Computed values

crystal & space group & functional & singlet–triplet energy gap ΔE$_{ST}$ [meV] & lowest singlet exciton binding energy from the Bethe–Salpeter equation [eV] & energy of the first non-dark singlet exciton relative to the lowest singlet [meV] \\
\hline
CsCu$_2$Cl$_3$ & #63 & the Bethe-Salpeter equation (on r²SCAN's bands) & 212.0 & 0.924 & 0.000 \\